Heusler-type Mn3Si, bismuth substitutional on silicon (Bi(Si)), 25% Bi doping by r2SCAN+rVV10 (remark: doubtful: the cells may be in different spin or electronic states, so their differences needn't come from the stated change) → density of states within about 0.4 eV of the Fermi level 0.657 states/eV per atom, spin polarisation near the Fermi level -22.90 %, net spin moment of the cell 35.2 μB, largest spin moment on one atom 3.327 μB
ordered MgZr0.5Ti0.5O3 in #146 by PBEsol+U (remark: doubtful: it includes the strain energy of another functional's geometry) → energy of mixing from MgTiO3 and MgZrO3 in the R3c structure 7.799 meV/atom
L12 VPd3, bismuth substitutional on vanadium (Bi(V)), 1 of 8 replaced by PBEsol (remark: not the ground state) → substitution energy 0.2 eV
CrN2 in P-6m2, (11-20) surface, 9.4 Å film by PBEsol → work function 3.5 eV